Compound  Space group  System  Method  Remark  Result
amorphous In-Ga-Zn oxide (In:Ga:Zn = 2:1:1)  -  In atom (bonded to 5 O; 3.00 Å from the defect) at an O vacancy holding one H (charge -1; as H on metal; the missing O was bonded to 1 In and 2 Ga; nearest metals Ga at 1.9 Å, Ga at 2.0 Å, In at 2.3 Å, In at 3.0 Å and Zn at 3.5 Å)  HSE06 on r²SCAN geometries  such values missed their lab check, which had only other elements; a learned potential made the glass; it may ionize in a larger cell; metals trap two of the electrons, and in HSE06 such forms are almost never as stable as charge +1  quadrupole coupling C_Q of ¹¹⁵In 166 MHz
the reactant complex of the gas-phase insertion SiH(N(CH3)2)3 + GeH2 → CH3N(CH3)Si(GeH3)(N(CH3)2)N(CH3)CH3  -  singlet  PW6B95-D3(BJ)//ωB97X-D3(BJ)  not checked against measurements  enthalpy at 298 K relative to the separated reactants -99.5 kJ/mol
a-Ga-Zn-O (cation ratio Ga:Zn = 1:2)  -  Zn atom (bonded to 4 O; 2.21 Å from the defect) at interstitial H (charge -1; as a hydroxyl; nearest metals Zn at 2.2 Å, Zn at 2.4 Å, Zn at 2.4 Å, Zn at 2.5 Å and Zn at 2.6 Å)  HSE06 on r²SCAN geometries  such values missed their lab check; a learned potential made the glass; metals trap two of the electrons, and in HSE06 such forms are almost never as stable as charge +1; includes a lasting rearrangement of the glass  quadrupole coupling C_Q of ⁶⁷Zn 32.7 MHz
zinc-blende boron monoarsenide  -  point defect V_As, overall spin moment 0 μB when the defect charge is +1, 1 μB when it is 0  HSE06  the same atoms are lower as another defect; such values missed their lab check  emission width at 0 K (electron capture at charge +1) 0.10 eV; emission width at 0 K (hole capture at charge 0) 0.10 eV
β-Si3N4(0001) with 6.0 NH2/nm² and 6.0 NH/nm²  -  band of the antisymmetric N-H stretch of weakly hydrogen-bonded NH2 bonded to Si (the higher in wavenumber of 2 such; one mode per cell) at the reacting site after the step N-H* + HfI4 → N-HfI3* + HI, in-plane cell area of 1.5 nm²  GGA-PBEsol  not checked against measurements; the product may have lower forms; rough, from few k-points  infrared intensity (per cell, summed over both in-plane directions) 290 km/mol
hydrogen interstitial (H_i) in amorphous In-Sb oxide with In:Sb = 5:1  -  -  HISS  a learned potential made the glass; not checked against measurements; only 4 of 12 sites gave a value; a larger cell would probably lower r2SCAN's barrier at most sites  standard deviation over sites of the lowest single-hop barrier (charge -1, from H on metal to a hydroxyl) 0.10 eV
amorphous In-Ga-Zn oxide (In:Ga:Zn = 2:1:3)  -  36 Zn atoms, defect-free, quenched sample 6  r²SCAN  such values missed their lab check; a learned potential made the glass  mean size of the quadrupole coupling C_Q of ⁶⁷Zn (over all) 21.3 MHz; mean size of the quadrupole coupling C_Q of ⁶⁷Zn (over the 26 bonded to 4 O) 22.1 MHz; mean size of the quadrupole coupling C_Q of ⁶⁷Zn (over the 10 bonded to 5 O) 19.3 MHz
La/Ga co-doped BaTiO3 perovskite (1 La replacing Ba and 1 Ga replacing Ti per 8 f.u.)  -  one quasi-random atomic arrangement, vanishing stress tensor, symmetry R3m, pseudo-cubic axes a, b, c from shortest to longest  PBEsol on r²SCAN+rVV10 geometries  this method missed its lab check  optical permittivity along a 5.99; optical permittivity along b 5.99; optical permittivity along c 5.99
free-standing (010)-oriented film of polar orthorhombic HfO2 (Pmn21, 6 cation layers thick)  -  H2O adsorbed on both surfaces at 2 per 26 Å² each, indexed to lattice parameters 3.4, 5.1 and 3.8 Å  one-shot HSE06 on r²SCAN+rVV10 orbitals and geometries  not checked against measurements; sensitive to the arrangement of H; the k-mesh can miss a band edge  electron affinity (from the bulk band edge, mean of both faces) 1.19 eV
a-Al2O3-coated a-SiO2  -  O vacancy with added H (charge -1; 1.4 Å into the amorphous Al2O3 from the interface; nearest its centre are H at 0.0 Å, Al at 1.7 Å and Al at 1.7 Å) in a stack  PBEsol on HSE06 geometries  atoms' shifts narrowly missed their lab check; one small model of the interface; includes a wider rearrangement of the stack  initial-state Si 2p binding-energy shift caused by the defect (one atom 3.3 Å from the defect's centre) -0.23 eV; initial-state O 1s binding-energy shift caused by the defect (one atom 3.4 Å from the defect's centre) -0.84 eV; initial-state O 1s binding-energy shift caused by the defect (one atom 3.5 Å from the defect's centre) 0.05 eV
[Pt(OH)4(H2O)2](aq) + C5H8O2(aq) = [Pt(C5H7O2)(OH)3(H2O)2](aq) + H2O  -  ligand, in any protonation state: acetylacetonate  LC-ωPBE-D3(BJ)/SMD//B3LYP-D4 with no outer waters  not checked against measurements, and ωB97M-V/SMD's mean absolute error on binding constants is 9.3 log units  log10 of the equilibrium constant at 25 °C 8.0
Na-doped m-Hf0.5Zr0.5O2 (P21/c), 6.25 cat% Na, with 4.69% compensating O vacancies  -  fully relaxed, single Hf15Zr15Na2O61 SQS  HSE06  not checked against measurements  computed band gap (counting any defect levels) 5.2 eV
C (carbon)  Fd-3m, cubic  point defect Au_C, charge -1, spin 1, about C3v symmetry, nucleus: C with 4 C at 1.48 to 1.57 Å, 2.55 Å from the atom with the most spin, mean of 3 alike  r²SCAN on HSE06 geometries  -  net spin on the atom (in its Voronoi cell) 0.015 electrons
Zr interstitial in a-Ti35Al15N50  -  relaxed from the largest voids, site-averaged  r²SCAN  a learned potential made the glass  Bader charge of Zr (at rest) 2.02 e; Bader volume of Zr (at rest) 12.5 Å³; magnetic moment of Zr (at rest) 0 μB; distance from Zr to its nearest atom (at rest) 2.14 Å
in-plane O diffusion along the coincidence interface between Rh(111) and Si-terminated 3C-SiC(111)  -  periodic interface cell with 4:3 surface cells, 30° between the lattices, SiC strain 0.7% × 0.7%  RPBE  the same calculation in r2SCAN missed its lab check; an idealized interface  segregation energy from its most stable site in bulk Rh (negative if bound) -1.86 eV
bare (11-20) face of GaN  -  reaction PH3(g) → PH2* + H* (dissociative adsorption; PH2 goes to the Ga atom and H to the N atom) at two bonded surface atoms (bare Ga and bare N), in-plane supercell area of 1.14 nm²  r²SCAN+rVV10  -  length of the new P-Ga bond in the product 2.32 Å; length of the new H-N bond in the product 1.02 Å
the gas-phase ligand exchange WH3(O)F + SiH4 → WH4(O) + SiH3F  -  -  PW6B95-D3(BJ)//ωB97X-D3(BJ) (ωB97X-V for some structures)  not checked against measurements; the saddle lies below the separated products  activation enthalpy at 298 K (from separated reactants, singlet path) 47.0 kJ/mol
bare Si0.5Ge0.5(100), with buckled dimers (p(2×2))  -  O atom (bonded to 2 Si of the surface) of reacted N2O (split into N2 (with no bond to the surface) and O (on Si)), coverage 0.82 per nm²  r²SCAN ΔSCF on r²SCAN+rVV10 geometries  one random arrangement of the alloy; other products may be lower  core-level O 1s binding energy (from the vacuum level of the adsorbate-free surface, calibrated to one measured line) 536.13 eV
(CH3)3CNH2* decomposition to CH3C(CH2)(CH3)NH2* + H* over Ir(111) in the presence of coadsorbed ethylcyclopentadienyl (EtCp) at 1.9 nm⁻²  -  in-plane cell area 1.61 nm²  harmonic transition-state theory on RPBE//rev-vdW-DF2  may be too fast, as any rise to the separated fragments isn't counted  log10 of the forward rate constant in s⁻¹ (200 °C) 0.0; log10 of the forward rate constant in s⁻¹ (300 °C) 2.1; log10 of the forward rate constant in s⁻¹ (400 °C) 3.7
a-In–Ga–Zn–O with cation ratio In:Ga:Zn = 3:2:1  -  In atom (neighbours O at 2.04, 2.10, 2.10 and 2.23 Å; H at 1.89 Å; nearest metal In at 3.14 Å; 1.89 Å from the defect) at an O vacancy holding one H (charge +1; as H on metal; the missing O was bonded to 4 In; nearest metals In at 2.0 Å, In at 2.2 Å, In at 2.2 Å, In at 2.3 Å and Ga at 3.3 Å)  r²SCAN  such values missed their lab check, which had only other elements; a learned potential made the glass  quadrupole coupling C_Q of ¹¹⁵In 167 MHz; field-gradient asymmetry η 0.69
ZrSiO4  I41/amd  vacancy of O next to a vacancy of Si, charge -1, spin 1/2, about C1 symmetry, nucleus: O with 2 Zr at 1.92 to 2.00 Å, 2.6 Å from the atom with the most spin  r²SCAN on HSE06 geometries  this charge is never the stable one; in a test radical the isotropic part was over 25% off the all-electron value  isotropic ¹⁷O hyperfine coupling a -11.4 MHz; axial ¹⁷O hyperfine coupling b (A∥ = a + 2b) -5.01 MHz
clean Cu(111)  -  C atom (in C6H18N3Ti; bonded to 3 H and N; one of 6 alike) of the adsorbed product of the step Ti(NMe2)4 → Ti(NMe2)3* + NMe2*, θ = 1.14 nm⁻²  PBEsol ΔSCF on r²SCAN+rVV10 geometries  not checked against measurements; the product may have lower forms  core-level C 1s binding-energy shift (relative to C bonded to 3 H and N in gaseous Ti(NMe2)4, a mean over 8 such atoms, after adding the adsorbate-free surface's work function) -0.43 eV
the reaction Al(CH3)2Cl* → Al(CH3)2* + Cl* on Al/Sc-terminated Al3Sc(111) precovered with 2.5 (MeCp) per nm²  -  2.03 nm² cell  RPBE//rev-vdW-DF2  the surface itself rearranges; the layer rearranges into a higher form than its reference, and a lower one may exist; may include a further rebuilding of the surface; the reactant is unbound in this method, so this means little  activation barrier from the adsorbed reactant 0.33 eV
α-Al2O3(0001) after fluorination, with 15.3 bridging F per nm²  -  recoil ejection of Al from the surface, Al atom 2.89 Å below the topmost atom, with 6 Al-O bonds to the surface, recoil along the outward surface normal, 1.37 nm² cell, 0 K  RPBE on r²SCAN geometries  not checked against measurements  frozen-atom removal energy (to take neutral Al far away with every atom frozen) 15.77 eV
α-quartz SiO2(0001) with a surface concentration of geminal silanols of 9.7 × 10¹⁴ cm⁻²  -  ordered monolayer of the aminosilane C10H16F9NSi (O-H* + R-SiMe2(NMe2) → O-SiMe2R* + HNMe2, R = 1H,1H,2H,2H-perfluorohexyl)  r²SCAN+rVV10 on rev-vdW-DF2 geometries  this kind of calculation missed its lab check  packing density with the lowest energy per molecule (out of 1.95, 2.44 and 3.25) 1.95 molecules/nm²
the aqueous cleavage of the Si-H bond of SiH2(GeH3)-H (a cluster model of SiGe) by OH⁻ with N(CH3)4⁺  -  3 further explicit waters, etchant at 1 mol/L, its parts already together, associative path  LC-ωPBE-D3(BJ)/SMD//B3LYP-D4  this method missed its lab check; the change with temperature is unreliable  log10 of the Eyring rate per bond in s⁻¹ (80 °C, 1 mol/L of preassociated etchant) 0.1
am-In2O3  -  O atom (bonded to 3 In at 2.00 to 2.10 Å), quenched structure 7, no defects  r²SCAN  such values missed their lab check; a learned potential made the glass  quadrupole coupling C_Q of ¹⁷O 5.24 MHz; field-gradient asymmetry η 0.35
reaction CoH(tmeda)Cl* → Co(tmeda)Cl* + H* on Co(0001)  -  tmeda: tetramethylethylenediamine  harmonic transition-state theory on r²SCAN+rVV10//rev-vdW-DF2  the same calculation in rev-vdW-DF2 missed its lab check on barriers; a pose with a barely broken bond is lower; only an estimate, as no saddle converged  log10 of the backward rate constant in s⁻¹ (300 °C, per site at unit coverages) 9.9
Ge–Ge bond scission in the Ge model cluster Ge(OH)2F–GeH3 by F⁻(aq)  -  associative alternative to the lowest reaction path identified, at 1 M etchant with 3 more explicit waters  ωB97M-V/SMD//B3LYP-D4  this method missed its lab check; ωB97M-V's barriers for Ge and SiGe are far above those from measured etch rates  Gibbs energy barrier at 25 °C (largest rise from the reactants or any minimum reached first) 140.9 kJ/mol
amorphous In-Ga-Zn oxide (In:Ga:Zn = 3:1:1)  -  Ga atom (bonded to 5 O; to 4 O without the defect; 3.60 Å from the defect) at an O vacancy with one H 2.8 Å away (charge -1; as H on metal; the missing O was bonded to 3 In; the metals nearest to the vacant site are In at 1.6 Å, In at 1.8 Å, In at 2.3 Å, In at 3.2 Å and Ga at 3.6 Å)  LAK on r²SCAN geometries  such values missed their lab check; a learned potential made the glass; it may ionize in a larger cell; metals trap two of the electrons, and in HSE06 such forms are almost never as stable as charge +1  quadrupole coupling C_Q of ⁷¹Ga -8.3 MHz
MgO  Fm-3m  N on O's site next to Ti on Mg's site, charge 0, spin 1/2, about C4v symmetry, nucleus: O with 5 Mg at 2.12 to 2.14 Å and 1 Ti at 2.20 Å, 2.2 Å from the atom with the most spin  HSE06  -  principal ¹⁷O hyperfine value (smallest in size) 0.57 MHz; principal ¹⁷O hyperfine value (middle in size) 0.57 MHz; principal ¹⁷O hyperfine value (largest in size) -0.85 MHz; core-polarization part of the isotropic ¹⁷O hyperfine coupling -0.61 MHz
a free-standing (-111) film of 6 cation layers cut from monoclinic (P21/c) ZrO2  -  bare, doped with 2 Sc for Zr and 1 O vacancy per 44 Å² cell, dopants in the second cation layer  PBEsol on r²SCAN+rVV10 geometries  not checked against measurements; includes a move of the O vacancy to the surface  solution energy (taking up bixbyite Sc2O3 and giving off monoclinic ZrO2) 0.419 eV per Sc; change on doping in the vacuum-level step (face near the dopants minus far face) -0.58 eV